compound  space group  case  functional  remark  result
water-induced Si–C bond rupture in a low-κ organosilicate modeled as a SiF3-CH3 cluster in aqueous solution  -  3 further explicit waters, in pure water, associative path  ωB97M-V/SMD//B3LYP-D4  this method missed its lab check  electronic energy change on forming the reactant complex from the isolated reactants -15.2 kJ mol⁻¹; relative electronic energy of TS1 (Si–O bond forming, separated reactants = 0) -13.3 kJ mol⁻¹; relative electronic energy of the adduct intermediate (separated reactants set to zero) -18.3 kJ mol⁻¹; electronic energy of TS2 (Si–C bond cleavage and 2 H transfers) relative to separated reactants 108.2 kJ mol⁻¹; electronic energy of the post-reactive complex measured from the reactants at infinite separation -101.0 kJ mol⁻¹
amorphous SiO2 with 4.1 OH/nm²  -  bis(ethylcyclopentadienyl)ruthenium adsorbed on a full inhibitor layer of 1,3-dimethylimidazol-2-ylidene (bound by IMe + H* → C5H9N2*; 0.7 per nm²), 1.45 nm² cell, gas at 10 Pa  transition-state theory on ωB97M-V//r2SCAN+rVV10  not checked against measurements; one patch of a glass that a learned potential made; the slab has a lower form; with estimated vibrations  log10 θeq of the intact molecule at 250 °C, neglecting reactions -4.1
hexagonal NbSi2  P6222  P_{Si} center  RPBE + defect scattering theory  not checked against measurements  orientationally averaged specific residual resistivity (dilute limit) 4.38 μΩ cm per at.%
perovskite-type LaScO3  -  (001) film at +1% biaxial strain, space group P21/m  DFT (LDA)  not checked against measurements  deformation energy vs. the unstressed lattice 14.2 meV per formula unit; mean in-plane stress (positive for tension) 3.2 GPa
CH3NC(CH3)NC* → CH3CNCH3* + CN* on Al/Rh-terminated RhAl(110)  -  -  harmonic transition-state theory on r2SCAN+rVV10//rev-vdW-DF2  the same calculation in rev-vdW-DF2 missed its lab check on barriers; a lower minimum than the products' lies just after the saddle  log10 of the reverse rate constant in s⁻¹ at 300 °C, per site at unit coverages 2.9
isolated neutral Ar–Hg atom pair  -  lowest electronic state found, head-on collision, by centre-of-mass energy  scalar-relativistic Hartree-Fock  not checked against measurements  internuclear separation at closest approach for E = 1000 eV 0.626 Å; internuclear separation at closest approach for E = 3000 eV 0.4384 Å
Al2O3 on As-terminated In0.5Ga0.5As(001)  -  As atom (bonded to 2 Al at 2.50 to 2.63 Å, 1 Ga at 2.63 Å and 1 In at 2.79 Å; 1.0 Å into the In0.5Ga0.5As from the interface) in a stack  DFT-HSE06  one small model of the interface; the alloy is an ordered stand-in  ground-state IAO charge of As -0.39 e
otherwise H-terminated Si(110)  -  reaction GeH3CH3(g) → GeH2CH3* + H* (dissociative adsorption) at two bonded surface atoms (bare Si and bare Si), 1.25 nm² cell  rev-vdW-DF2//r2SCAN+rVV10  not checked against measurements  adsorption energy before reaction (negative if bound) -0.52 eV; overall reaction energy, from the separated reactants to the product -2.23 eV
Si in place of Zr at the 180° domain wall on (010) in polar orthorhombic (Pca21) ZrO2  -  with the tetragonal pattern kept and the polar layers in register, charge 0, defect at (0, 0, 0) of the non-polar parent's cell, one defect per 54 Å² of wall  LDA on r2SCAN+rVV10 geometries  not checked against measurements; the defect partly reverses its neighbours  absolute difference in defect energy between the two domains 0.001 eV
the reaction Mo(cyclo[CCHCHCHCHCH])* → Mo* + cyclo[CCHCHCHCHCH]* on Si-terminated hexagonal MoSi2(10-11)  -  -  rev-vdW-DF2  this method puts whole depositions too far uphill  reaction energy for separately adsorbed reactants and products 1.39 eV
amorphous Si3N4 with 4.3 NH2 and 4.3 NH per nm²  -  reaction N-H* + SiH3(nBu) → N-SiH2(nBu)* + H2 (SiH3(nBu) = butylsilane), 1.16 nm² cell, gas at 10 Pa  transition-state theory on HSE06-D3(BJ)//r2SCAN+rVV10  r2SCAN+rVV10 missed its lab check on sticking probabilities; its edge-sharing tetrahedra may be unusually reactive; one patch of a glass that a learned potential made; the slab has a lower form  lg(r_net / s⁻¹) per site, competing pathways excluded, T = 150 °C -9.7; lg(r_net / s⁻¹) per site, competing pathways excluded, T = 250 °C -8.1; lg(r_net / s⁻¹) per site, competing pathways excluded, T = 350 °C -7.1; lg(r_net / s⁻¹) per site, competing pathways excluded, T = 450 °C -6.3
Ta_5 cluster on the clean MgO(100) surface  -  unreacted with the surface  DFT-PBEsol  the same calculation in r2SCAN+rVV10 missed its lab check; the program warned about an electronic state; the flat form isn't level  energy of the heaped or upright form less the flat-lying form -2.46 eV